Calculated properties

Crystal & Symmetry & System & Method & Remark & Substitution energy [eV] \\
\hline
KSrRhH6 & F-43m & Pt substituting for Rh, 1 in 8 & DFT-HSE06 & doubtful: it includes the strain energy of another functional's geometry & 1.3 \\
hexagonal Sc$_4$CuC$_2$Sb & #187 & Ge-for-Sb substitution, 1 in every 4 substituted & optB88-vdW & doubtful: it includes the strain energy of another functional's geometry & 0.3 \\